First-principles data

With DFT (PBEsol), we obtain for trigonal BaFeRhO₆ [P312, no. 149] (4.5 GPa) (remark: doubtful) a volume strain εV of -4.466 %.
With r²SCAN+D3(BJ), we obtain for TiS2 [R-3m] (at 2 GPa) a volume strain εV of -5.041 %.
With r²SCAN+D3(BJ), we obtain for trigonal HfSnPtTe₆ [P3m1, no. 156] (1.5 GPa) a volume strain εV of -3.964 %.
Calculations on hexagonal SrNiO₃ [P6₃/mmc, no. 194] (3 GPa) with HSE06 hybrid DFT yield a volume strain εV of -2.714 %.
With r2SCAN meta-GGA, we obtain for rhombohedral ordered ZnS₀.₅Se₀.₅ [R3m, no. 160] (4.5 GPa) a volume strain εV of -5.375 %.
With DFT (PBEsol), we obtain for tetragonal ordered EuRhAl₄Si₀.₅Ge₁.₅ [I4mm, no. 107] (8 GPa) a volume strain εV of -6.937 %.
Calculations on trigonal Ba₃MnSb₂O₆ [P3̄m1, no. 164] (6 GPa) with r2SCAN meta-GGA yield a volume strain εV of -6.441 %.
Calculations on In4SeS [R-3m] (at 2 GPa) with r2SCAN meta-GGA yield a volume strain εV of -5.334 %.
Calculations on trigonal TeAs₂ [P3̄m1, no. 164] (1.5 GPa) with r²SCAN+D3(BJ) yield a volume strain εV of -3.295 %.
With r²SCAN+rVV10, we obtain for trigonal GaBNSb [P3m1, no. 156] (3 GPa) a volume strain εV of -3.566 %.
Calculations on tetragonal Pd₆SbTe₂ [I4mm, no. 107] (10 GPa) with r2SCAN meta-GGA yield a volume strain εV of -7.568 %.
With r2SCAN meta-GGA, we obtain for rhombohedral Zr₅N₄ [R3̄m, no. 166] (10 GPa) a volume strain εV of -4.172 %.
Calculations on tetragonal Ba₂OsP₂ [I4/mmm, no. 139] (3 GPa) with r2SCAN meta-GGA yield a volume strain εV of -6.809 %.
Calculations on rhombohedral CuIn₂Bi [R3m, no. 160] (3 GPa) with r2SCAN meta-GGA yield a volume strain εV of -4.771 %.
Calculations on tetragonal ordered Cs₀.₅Rb₁.₅PdH₄ [P4̄, no. 81] (1 GPa) with HSE06 hybrid DFT yield a volume strain εV of -6.469 %.
With r2SCAN meta-GGA, we obtain for TaPd6Zn [P4/mmm] (at 9 GPa) a volume strain εV of -4.103 %.
With DFT (PBEsol), we obtain for tetragonal SrFeAlSe₄ [P4/nbm, no. 125] (2 GPa) a volume strain εV of -5.416 %.
Calculations on tetragonal Al₂GeS [I4̄2d, no. 122] (4 GPa) with HSE06 hybrid DFT yield a volume strain εV of -5.086 %.
Calculations on trigonal In₄NPAs₂ [P3m1, no. 156] (4 GPa) with r2SCAN meta-GGA yield a volume strain εV of -5.062 %.
Calculations on rhombohedral Pt₂S₃ [R3̄m, no. 166] (4.5 GPa) with r²SCAN+D3(BJ) yield a volume strain εV of -6.975 %.
Calculations on rhombohedral Co₃PtCu [R3m, no. 160] (7.5 GPa) with r2SCAN meta-GGA yield a volume strain εV of -3.348 %.
With HSE06 hybrid DFT, we obtain for CdS [R3m] (at 6 GPa) a volume strain εV of -8.050 %.
With r2SCAN meta-GGA, we obtain for rhombohedral Co₃Ni₂Cu₂ [R3m, no. 160] (3 GPa) a volume strain εV of -1.478 %.
Calculations on rhombohedral CoPd [R3̄m, no. 166] (6 GPa) with DFT (PBEsol) yield a volume strain εV of -2.577 %.
Calculations on rhombohedral RuCoNi₂Si₈ [R3̄m, no. 166] (12 GPa) with r2SCAN meta-GGA yield a volume strain εV of -5.570 %.
Calculations on Mg2Pb2SnSe5 [I4/mmm] (at 8 GPa) with r2SCAN meta-GGA yield a volume strain εV of -11.52 %.
With r²SCAN+D3(BJ), we obtain for tetragonal NS₂ [P4₂nm, no. 102] (4 GPa) a volume strain εV of -14.95 %.
Calculations on Ca4CdSn2 [R-3m] (at 8 GPa) with r2SCAN meta-GGA yield a volume strain εV of -15.39 %.
With r²SCAN+rVV10, we obtain for AgPbOBr [P4/nmm] (at 1 GPa) a volume strain εV of -4.688 %.
With HSE06 hybrid DFT, we obtain for hexagonal CaF₂ [P6₃/mmc, no. 194] (4 GPa) a volume strain εV of -6.142 %.
With r2SCAN meta-GGA, we obtain for hexagonal Mn₄GaC₂As [P6̄m2, no. 187] (1.5 GPa) a volume strain εV of -1.105 %.
Calculations on trigonal In₆N₄PAs [P3m1, no. 156] (2 GPa) with r2SCAN meta-GGA yield a volume strain εV of -1.938 %.